hydroxylated (010) surface of β-Ga2O3 with terminal and bridging OH densities of 5.8 and 5.8 nm⁻², respectively, reaction OH* + NH3 → NH2* + H2O (surface group's replacement), 1.37 nm² simulation cell | r²SCAN+rVV10 | length of the new Ga-N bond in the product: 1.91 Å